Simulation summary

Formula  Symmetry  System  Theory  Energy per atom referenced to the P3m1-ordered phase with 30% unlike pairs [meV/atom]
W4S3Se5  P3m1  P3m1 chemical order, 25% hetero-pairs  PET-OMAD-S+D3(BJ) (machine-learned potential)  3.380